formula, symmetry, system, functional, remark, result
Sn3S4Se2, -, 2D form, HSE06@PBE, -, theoretical band gap 1.7 eV
Ni2Cu7Sn3, P3m1, -, r2SCAN, -, lattice constant a 4.251 Å; lattice constant c 10.49 Å; density 9.295 g/cm³; mean distance to the nearest neighbour 2.576 Å; shortest distance from Sn to its first shell of neighbours 2.556 Å; longest distance from Sn to its first shell of neighbours 3.092 Å
trigonal PbMn2SeTe2, P3m1, -, SevenNet-0 (machine-learned potential), not the ground state, lowest optical phonon at the zone centre (negative if imaginary) 17.67 cm⁻¹
orthorhombic Ni3Ag3Ga2, Pmmm, lattice parameters set to Ni3Cu3Ga2 values, r2SCAN+rVV10, -, density of states within about 0.2 eV of the Fermi level 0.349 states/eV per atom
cubic Co6InO8, Fm-3m, -, PBEsol, -, formation energy -1.0 eV/atom
rhombohedral In3Ga2P2Sb3, R3m, -, r2SCAN, -, formation energy -0.2 eV/atom
monoclinic BaCaCo2O8, C2, lattice parameters set to BaCaIr2O8 values, PBEsol, -, density of states within about 0.4 eV of the Fermi level 0.814 states/eV per atom; spin polarisation near the Fermi level -0.40 %; largest spin moment on one atom 1.199 μB
orthorhombic CH3GeNO, Pnma, P = 6 GPa, TASK, -, hole mass (harmonic mean over directions) 2.346 m_e